Computed values

crystal & space group & case & theory & theoretical E$_{gap}$ [eV] \\
\hline
InGa$_3$N$_2$As$_2$ & No. 160 & - & r2SCAN+D3(BJ) & 0.00 \\
ordered Hf$_{0.2}$Zr$_{0.8}$N & No. 139 & +2.4% biaxial (001) strain at constant perpendicular cell length & EV93 & 0.00 \\
Ba$_2$SrAlO & No. 123 & - & WC & 0.00 \\
Al$_4$S$_3$Se$_2$Te & No. 8 & - & HSE06+D3(BJ) & 0.00 \\